compound & space group & system & theory & remark & result & measured \\
\hline
AsS & F-43m & - & r2SCAN+D3(BJ) & - & ρ$_{calc}$ 3.497 g/cm3; average nearest-neighbour interatomic distance 2.546 Å; a 5.879 Å; min. NN distance for As 2.546 Å & AsS (realgar, P21/c): density 3.477 g/cm³ \\
anti-CdI2-type Ti$_{2}$O & - & under uniaxial strain of +0.5% in the [0001] direction & r2SCAN & - & V/N 12 Å3/atom & - \\
Ru$_{3}$Ga & Pm-3m, no. 221 & fixed Fe$_{3}$Ga cell & PBEsol+DMFT & - & long-time d-shell moment in the paramagnet (maximum over sites) 0.200 μB; largest instantaneous d-electron local moment 1.526 μB; quasiparticle mass enhancement 1.255 & - \\
RhAgP2O8 & C2/m & +2% biaxial strain in the (001) plane & HSE06 & - & maximum local spin moment 0.643 μB & - \\
CdHgZn$_{2}$Te$_{4}$ & Pmm2, no. 25 & Pm-ordered, unlike-pair fraction 62% & HSE06 & - & energy measured from that of the Pm ordering with an unlike-pair fraction of 46% 1.069 meV per atom & - \\
CoPd$_{2}$PtNi$_{4}$ & P4/mmm, no. 123 & - & rMS-RPBEl & - & theoretical bandgap 0.0 eV & - \\
Hg4Zn2S3Te3 & P3m1 & at 3 GPa & B3LYP & - & theoretical bandgap 0.6 eV & - \\
TiV$_{15}$ & Pm-3m, no. 221 & - & HSE06 & - & theoretical bandgap 0.0 eV & - \\
Sn$_{5}$Ge$_{10}$C & P3m1, no. 156 & - & r2SCAN & - & ρ$_{calc}$ 5.491 g/cm3; average nearest-neighbour interatomic distance 2.467 Å; a 4.122 Å; unit cell dimension c 27.37 Å; average nearest-neighbor distance at the 4-coordinate C site 2.333 Å & - \\
ordered Al$_{0.25}$In$_{0.75}$Br$_{3}$ & C2, no. 5 & (100) in-plane biaxial strain of +0.8% & HSE06+D3 & - & theoretical bandgap 3.9 eV & - \\
Zr$_{4}$NiPd$_{3}$P$_{4}$ & Fmm2, no. 42 & - & PET-OMat-S (machine-learned potential) & doubtful: it includes the strain energy of another functional's geometry & ΔH$_{f}$ -0.6 eV atom⁻¹ & - \\
Ba$_{3}$SrNi$_{4}$O$_{8}$ & Imm2, no. 44 & - & PBEsol & doubtful: the gap is so narrow that the bands may be inverted & orientationally averaged effective hole mass (harmonic average) 1.144 m_e & - \\